## amorphous Ga-Zn oxide (Ga:Zn = 1:5), O atom (neighbours Ga at 1.91 Å (which has 4 O), Zn at 1.96 Å (4 O), Zn at 1.98 Å (3 O), Zn at 1.98 Å (3 O); 2.64 Å from the defect) at an O vacancy holding one H (charge +1; as H on metal; the missing O was bonded to 5 Zn; nearest metals Zn at 2.1 Å, Zn at 2.1 Å, Zn at 2.4 Å, Zn at 2.4 Å and Zn at 2.8 Å)
LAK ΔSCF on r²SCAN geometries results
remark: not checked against measurements; a learned potential made the glass; without the cell's charged background, about 0.2 eV higher per unit of positive charge
O 1s core-level binding energy shift relative to the O average in the defect-free film: 0.77 eV

## cubic ordered Ga0.75Al0.25P in P-43m, W_i center, an ordered alloy
hybrid DFT (HSE06) results
remark: a lower state may be missing; this method missed its lab check on levels
luminescence band width at 300 K for capture of a hole by the defect with charge 0: 0.22 eV

## cubic VC in Fm-3m, in tension along [111], other stresses relaxed
RPBE results
remark: past the first instability in r2SCAN
true stress in tension at 25% strain: 70.0 GPa
true stress in tension at 27.5% strain: 72.6 GPa
true stress in tension at 30% strain: 74.5 GPa
true stress in tension at 32.5% strain: 75.8 GPa
true stress in tension at 35% strain: 76.3 GPa
true stress in tension at 37.5% strain: 75.6 GPa

## monoclinic ZrO2 in P21/c, (C_O–Ca_Zr) defect complex, charge +4, at a 3-fold site of O, C1 symmetry, local vibrational mode: the highest of 4
DFT (r2SCAN) results
remark: its lab check passed, but had no case like this
harmonic isotope shift ν(¹³C) − ν(¹²C) for substitution of the defect C atom: -43.0 cm-1
harmonic isotopic shift on replacing ¹⁶O with ¹⁸O at a site 1.27 Å from the defect's C: -17.0 cm-1

## perovskite-phase CaTiO3 with 1 bismuth and 1 sodium co-substituted for calcium in every 8 formula units, lowest arrangement found, stress-free, space group Pm, pseudocubic axes a ≤ b ≤ c
r²SCAN+rVV10 results
remark: not checked against measurements; the perovskite cell's tilts and polarity may come from its cation order; includes local shifts around the defects
mean Ti polar displacement ⟨u_a⟩: 0.000 Å
average polar displacement of Ti along b: 0.024 Å
c component of the average Ti polar displacement: 0.061 Å

## RhSi in Pnma, Fe migration by the vacancy mechanism, on Rh's site, paired with a vacancy of Rh, axes b < a < c
DFT (r2SCAN) results
Bader charge on Fe at the saddle point: 0.04 e
Fe magnetic moment at the saddle point: 2.01 μB
relaxation volume ΔV_rel at the transition state: 0.1 Å^3
shortest Fe-Si interatomic distance at the saddle point: 2.33 Å
shortest Fe-Rh interatomic distance at the saddle point: 2.62 Å

## amorphous indium-zinc oxide (1:3 In:Zn), O atom (neighbours Zn at 2.00 Å (which has 4 O), Zn at 2.02 Å (4 O), In at 2.20 Å (5 O), Zn at 2.20 Å (5 O); 3.04 Å from the defect) at an O vacancy holding one H (charge 0; as H on metal; the missing O was bonded to 1 In and 3 Zn; nearest metals Zn at 1.6 Å, In at 2.1 Å, Zn at 2.1 Å, Zn at 2.1 Å and Zn at 3.1 Å)
HSE06 on r²SCAN geometries results
remark: not checked against measurements; a learned potential made the glass; it may ionize in a larger cell; this form is never the stable one in HSE06
isotropic ¹⁷O hyperfine constant a_iso: -54.6 MHz
smallest-magnitude principal value of the ¹⁷O hyperfine tensor: -42.3 MHz
¹⁷O hyperfine principal value (intermediate in magnitude): -42.9 MHz
largest-magnitude principal value of the ¹⁷O hyperfine tensor: -78.7 MHz

## missing oxygen atom in amorphous In-Sn-Zn oxide with In, Sn and Zn in the atomic ratio 3:1:2, mean over sites
DD-PBE0 + transition-state theory with r²SCAN prefactors results
remark: a learned potential made the glass; not checked against measurements; only 6 of 24 sites gave a value; in r2SCAN it would probably ionise first at most sites; a larger cell would probably lower r2SCAN's barrier at most sites
base-10 logarithm of the transition-state-theory rate (per second) for the lowest-barrier vacancy hop, q = 0, 100 °C: -8.8
base-10 logarithm of the transition-state-theory rate (per second) for the lowest-barrier vacancy hop, q = 0, 250 °C: -2.4
base-10 logarithm of the transition-state-theory rate (per second) for the lowest-barrier vacancy hop, q = 0, 400 °C: 1.2

## the reaction SiH4* → SiH3* + H* on Si-terminated NbSi2(10-12) precovered with 5.2 I per nm², 1.53 nm² cell
optB88-vdW//rev-vdW-DF2 results
remark: the same calculation in rev-vdW-DF2 missed its lab check on clean surfaces' barriers; the surface itself rearranges; the layer rearranges into a higher form than its reference, and a lower one may exist
transition-state energy referenced to the vapour-phase reactant: -0.01 eV
change in apparent activation energy relative to the clean surface, both measured from the gas phase: 0.62 eV

## bixbyite In2O3 in Ia-3, (Zn_In–v_In) defect complex, on the In site with 6 O neighbours at a mean 2.18 Å and the In site with 6 O neighbours at a mean 2.19 Å, net spin 2 μB at charge 0 and 1 μB at charge -1
hybrid DFT (HSE06) results
remark: the carrier changes its orbital on the way; from an extrapolated curve; such barriers missed their lab check, and real ones can be far lower
Marcus-theory energy barrier to electron capture, initial charge 0: 0.07 eV

## a-InGaZnO (In:Ga:Zn = 2:3:1), In atom (bonded to 5 O at 2.04 to 2.14 Å), defect-free, quenched sample 4
r²SCAN with semicore states results
remark: such values missed their lab check, which had only other elements; a learned potential made the glass
C_Q(¹¹⁵In): 194 MHz

## pseudomorphic Al0.25Ga0.75N/GaN(0001), Al atom (bonded to 3 N at 1.88 to 1.90 Å; 1.9 Å from the defect's centre; 3.6 Å into the Al0.25Ga0.75N from the interface at the N face (000-1) of GaN) at an N vacancy (charge 0; spin moment 1 μB; 4.1 Å into the Al0.25Ga0.75N from the interface at the N face (000-1) of GaN) in a stack
PBEsol ΔSCF on HSE06 geometries results
remark: atoms' shifts narrowly missed their lab check; one small model of the interface; the alloy is an ordered stand-in; the frozen core made Al's shifts 12% off in test molecules
initial-state contribution to the Al 2p core-level shift relative to the mean line position inside defect-free Al0.25Ga0.75N: 0.63 eV

## first transition state in the aqueous cleavage of the B-N bond of B(NH2)2-NHB(NH2)2 (a cluster model of boron nitride) by HF, 3 further explicit waters, etchant at 1 mol/L, associative path; at this point: B-F forms
ωB97M-V/SMD//B3LYP-D4 results
B-N Wiberg bond order (bond to the leaving group): 1.02
net atomic charge of the boron centre from intrinsic atomic orbitals: 0.78 e
leaving N atom charge (IAO): -0.84 e
B-F WBO (bond being formed): 0.24

## a-InGaZnO (In:Ga:Zn = 2:1:1), O atom (bonded to 3 In and 1 Zn; 3.29 Å from the defect) at interstitial H (charge +1; as a hydroxyl; nearest metals Zn at 2.5 Å, In at 2.5 Å, Ga at 2.7 Å, In at 2.7 Å and In at 2.9 Å)
DFT (r2SCAN) results
remark: not checked against measurements; a learned potential made the glass; includes a lasting rearrangement of the glass; without the cell's charged background, about 0.2 eV higher per unit of positive charge; with the core hole its sign may differ
initial-state O 1s core-level binding energy shift relative to the O average in the defect-free film: -0.01 eV
O 1s BE shift (initial state only, same atom, defective minus pristine): -0.03 eV

## amorphous In-Ga oxide (In:Ga = 3:1), O atom (neighbours In at 2.06 Å (which has 6 O), In at 2.11 Å (6 O), In at 2.20 Å (6 O), In at 2.27 Å (5 O)), defect-free, quenched sample 5, 1 eV broadening, energy scale calibrated to ZnO's measured peak
r²SCAN with half a core hole results
remark: not checked against measurements; a learned potential made the glass
X-ray absorption cross-section σ at O K-edge peak 1 of 3: 1.22 Mb
σ_abs at O K-edge peak 2 of 3: 0.96 Mb
O K-edge XAS peak height (absolute cross section, 3rd of 3 peaks): 0.65 Mb

## a-InGaZnO (In:Ga:Zn = 1:2:1), O atom (bonded to 1 In, 1 Ga and 1 Zn; 2.70 Å from the defect) at an O vacancy (charge +2; the missing O was bonded to 1 In and 2 Ga; nearest metals In at 2.4 Å, Ga at 2.4 Å, Zn at 2.7 Å, Zn at 2.8 Å and Zn at 3.0 Å)
DFT (r2SCAN) results
remark: such values missed their lab check; a learned potential made the glass
¹⁷O C_Q: 4.95 MHz
electric-field-gradient (EFG) asymmetry η: 0.56

## NH2O⁻-induced Si–Si bond breaking in SiH(OSiH3)2–SiH3 in water (cluster model for native silicon oxide), 3 further explicit waters, etchant at 1 mol/L, associative path
ωB97M-V/SMD//B3LYP-D4 results
remark: this method missed its lab check
Gibbs free energy of the reactant complex relative to the separated reactants at 25 °C: 24.8 kJ mol⁻¹
G_rel of the 1st intermediate (adduct, T = 25 °C, referenced to separated reactants): -22.5 kJ mol⁻¹
Gibbs energy change from the separated reactants to transition state 2 (Si–Si bond scission) at 25 °C: 1.5 kJ mol⁻¹
G_rel of intermediate 2 after bond scission and attachment of a new group to the center (25 °C, reference: separated reactants): -12.6 kJ mol⁻¹
Gibbs free energy change at 25 °C from the isolated reactants to the third transition state (transfer of hydrogen): 10.8 kJ mol⁻¹
free energy of the product complex with respect to the isolated reactants at 25 °C: -127.9 kJ mol⁻¹

## a-InGaZnO (In:Ga:Zn = 3:2:1), In atom (bonded to 5 O; 3.85 Å from the defect) at interstitial H (charge -1; as H on metal; nearest metals Zn at 1.8 Å, In at 1.8 Å, In at 2.7 Å, Zn at 3.3 Å and Zn at 3.3 Å)
DFT (r2SCAN) results
remark: not checked against measurements; a learned potential made the glass; usually not the lowest form at this charge; without the cell's charged background, about 0.2 eV higher per unit of positive charge; with the core hole its sign may differ
initial-state In 1s core-level binding energy shift relative to the In average in the defect-free film: 0.32 eV
In 1s BE shift (initial state only, same atom, defective minus pristine): -0.27 eV

## OH-terminated α-quartz SiO2(0001) with 9.7 OH nm⁻² as geminal silanols, Si atom (bonded to 2 H, and to O of the surface) of intact adsorbed SiH2, coverage 0.70 per nm²
HSE06 ΔSCF on r²SCAN+rVV10 geometries results
remark: not checked against measurements
ΔE_B(Si 2p3/2) relative to Si bound to 2 H in SiH2(g): -2.56 eV

## pristine Ir(111), band of the C-C stretch of CH bonded to two C and Ru (the lower in wavenumber of 2 such; one mode per cell) at the reacting site after the step RuCp2 → Ru(C5H5)* + C5H5*, 1.0 nm² cell
rev-vdW-DF2 results
remark: the product may have lower forms
avg. bond length (stretching bonds): 1.431 Å

## interstitial H at the (103)[010] symmetric tilt grain boundary in C11b WSi2, one solute atom per 1.00 nm²
RPBE results
remark: not checked against measurements
lowest segregation energy relative to an interstitial site in bulk WSi2 (negative = favored): -0.16 eV

## gas-phase dissociative ionization e⁻ + Co(acac)(C2H4) → Co(acac) + C2H4⁺ + 2 e⁻, acac: acetylacetonato
r²SCAN-D4//ωB97X-D3(BJ) results
remark: not checked against measurements
E_th (thermochemical, 0 K): 12.18 eV

## amorphous indium-gallium oxide (2:1 In:Ga), In atom (bonded to 6 O at 2.08 to 2.41 Å), defect-free, quenched sample 8
LAK on r²SCAN geometries results
remark: such values missed their lab check, which had only other elements; a learned potential made the glass
C_Q(¹¹⁵In): 309 MHz

## c-BN, Mg_i center, neutral, 1e20 defects/cm³, 300 K, relaxation-time approximation
HSE06 (partly with r²SCAN force constants) + T-matrix and Boltzmann transport results
remark: the same calculation in r2SCAN missed its lab check; from a small supercell, whose images affect the defect strongly
ν at 50% cumulative κ_L: 4.5 THz
MFP below which phonons contribute 50% of the lattice thermal conductivity: 720 nm